Computed values

GaAl$_5$P$_6$ (gallium aluminum phosphide) in P$\bar{4}$m2, No. 115, at 4 GPa
functional: HSE06
computed minimum direct energy gap: 2.204 eV

intermetallic Ag$_2$Au in I4/mmm, No. 139, +3% biaxial (001) strain at constant perpendicular cell length
functional: HSEsol+SOC
near-Fermi-level density of states (DOS, window half-width ≈ 0.2 eV): 0.208 states/eV per atom
avg. Fermi velocity v$_F$: 13.58 10⁵ m/s
elastic strain energy: 23.76 meV per atom
half-trace of the in-plane stress tensor (compression negative): 6.905 GPa

Zn2SnSeS3 in Cm
functional: HSE06
average distance d$_{avg}$ from Se to the 3 nearest atoms: 2.491 Å
average distance d$_{avg}$ from S to the 3 nearest atoms: 2.377 Å

Fe$_3$Ag$_3$O$_4$ (iron silver oxide) in R$\bar{3}$m, No. 166
functional: LDA
remark: not the ground state
net spin moment: 1.09 μB/atom

K$_2$GaAlO$_4$ (potassium gallium aluminum oxide) in I$\bar{4}$, No. 82
functional: HSE06
remark: without LO-TO splitting
highest Γ-point phonon frequency: 828 cm^-1

LiMgGaO$_3$ (lithium magnesium gallium oxide) in Imm2, No. 44
functional: r²SCAN
maximum zone-centre vibrational frequency of the computational cell: 609.8 cm^-1

Si4C3Ge in P-43m
functional: r²SCAN
remark: metallic, and in good metals electrons carry most of the heat; the lattice part leaves out scattering by electrons, so may be too high
lowest optical phonon frequency at Γ (imaginary shown as negative): 215.7 cm^-1
mean phonon thermal conductivity κ$_{ph}$ at a temperature of 300 K: 68.20 W/(m K)
average lattice thermal conductivity of the isotopically pure crystal at 300 K: 79.80 W/(m K)

intermetallic MgYPdAg in F$\bar{4}$3m, No. 216
functional: PBEsol
C44: 20.57 GPa
direction-averaged ω$_p$: 6.014 eV
bulk resistivity × MFP, directional mean: 9.294 10⁻¹⁶ Ω m²
VRH Poisson's ratio: 0.390
aggregate compressional wave velocity V$_P$: 4.029 km/s
transverse elastic wave velocity in the polycrystal: 1.714 km/s

NiAs-type SnCu
functional: optB88-vdW
near-Fermi-level density of states (DOS, window half-width ≈ 0.2 eV): 0.353 states/eV per atom
avg. Fermi velocity v$_F$: 11.49 10⁵ m/s

Al$_4$N$_3$P in P$\bar{4}$3m, No. 215, at 8 GPa
functional: HSE06
computed minimum direct energy gap: 0.665 eV

CsSrCO$_3$F in P$\bar{6}$m2, No. 187, +0.75% equibiaxial strain in (11$\bar{2}$0)
functional: HSE06+BSE
E$_b$^exc of the direct-exciton ground state: 1.898 eV
refractive index at λ = 589 nm from the Bethe–Salpeter equation: 1.658

intermetallic SrAgIn$_2$ in R3m, No. 160
functional: PET-OMAD-S (machine-learned potential)
ΔE$_f$: -0.30 eV/atom

MgZr2Ge in P4/mmm
functional: HSE06
computed bandgap energy: 0.00 eV

Zr$_4$CN$_2$ in I$\bar{4}$m2, No. 119
functional: HSE06
computed bandgap energy: 0.00 eV

Rb$_5$NaO$_2$Te in P4/mmm, No. 123
functional: HISS
average electron effective mass: 0.49 m_e

In$_3$GaSe$_2$S$_2$ in R3m, No. 160, under uniaxial strain of +3% in the [11$\bar{2}$0] direction, other dimensions fixed
functional: r2SCAN+D3(BJ)
computed bandgap energy: 0.87 eV

IrPt4 in I4/m
functional: mBEEF
mean atomic volume: 14.4 Å^3/atom

intermetallic VAu$_3$ in R$\bar{3}$m, No. 166
functional: HSE06
mean atomic volume: 17.5 Å^3/atom

CoS (cobalt(II) sulfide) in F$\bar{4}$3m, No. 216
functional: r²SCAN
near-Fermi-level density of states (DOS, window half-width ≈ 0.2 eV): 1.089 states/eV per atom
avg. Fermi velocity v$_F$: 4.519 10⁵ m/s

RuHCl$_6$ in C2/m, No. 12, at 2 GPa
functional: r2SCAN+rVV10
mean atomic volume: 20.1 Å^3/atom

Sn$_2$C (tin carbide) in Fm$\bar{3}$m, No. 225
functional: LDA
near-Fermi-level density of states (DOS, window half-width ≈ 0.2 eV): 0.289 states/eV per atom
avg. Fermi velocity v$_F$: 7.974 10⁵ m/s

B$_2$NP in P$\bar{4}$m2, No. 115
functional: r2SCAN+D4
average electron effective mass: 0.30 m_e

ZnIn$_3$PSe$_4$ in P1, No. 1
functional: DSH
computed bandgap energy: 2.24 eV

NaCuMgSnSe4 in I-4
functional: PET-MAD-S 1.6 (machine-learned potential)
C44: 14.36 GPa
VRH Poisson's ratio: 0.367
aggregate compressional wave velocity V$_P$: 3.762 km/s
transverse elastic wave velocity in the polycrystal: 1.725 km/s
θ$_D$ from elastic constants: 193.6 K

HfZrTiTeS$_5$ in P1, No. 1
functional: LDA
computed bandgap energy: 0.20 eV

SrIrGe2 in R-3m, +0.75% biaxial strain in the (0001) plane
functional: PET-OMAD-S (machine-learned potential)
lowest optical phonon frequency at Γ (imaginary shown as negative): 70.10 cm^-1

intermetallic VRuGa in I4mm, No. 107
functional: HSE03
computed bandgap energy: 0.00 eV

RbNaMgO$_2$ (rubidium sodium magnesium oxide) in C2/c, No. 15, at 5 GPa
functional: r²SCAN
largest Mg–ligand distance in the first coordination shell: 1.981 Å
volume change: -7.073 %

intermetallic MgMnSn in P4/nmm, No. 129
functional: PBEsol
ΔE$_f$: -0.02 eV/atom

intermetallic CuAl$_7$ in Cmmm, No. 65
functional: r²SCAN
λ: 0.411
mean free path of electrons at 300 K: 15.38 nm

ZnO (zinc oxide) in P6$_3$mc, No. 186, +1% biaxial (11$\bar{2}$0) strain at constant perpendicular cell length
functional: PET-MAD-S 1.6 (machine-learned potential)
lowest optical phonon frequency at Γ (imaginary shown as negative): 30.75 cm^-1

intermetallic TiTa$_3$ in P4/nmm, No. 129, constrained to the TiV$_3$ lattice
functional: HSE06
near-Fermi-level density of states (DOS, window half-width ≈ 0.2 eV): 0.995 states/eV per atom